Bi2MgPdO6 (space group No. 14)
functional: r²SCAN
stiffness coefficient c44: 78.1 GPa
stiffness coefficient c55: 70.0 GPa
stiffness coefficient c66: 63.4 GPa
stiffness coefficient c15: -13.7 GPa
stiffness coefficient c25: -5.2 GPa
stiffness coefficient c35: -0.8 GPa

Ca2Pd5Zn4 (space group No. 69)
functional: r²SCAN
EFG tensor eigenvalue Vzz for Ca: -1.38 ×10²¹ V/m²
ηQ(Ca): 0.46
Ca quadrupolar coupling constant CQ (absolute value): 1.36 MHz
highest-frequency Ca NQR line: 0.285 MHz
EFG tensor eigenvalue Vzz for Zn: -7.38 ×10²¹ V/m²
ηQ(Zn): 0.34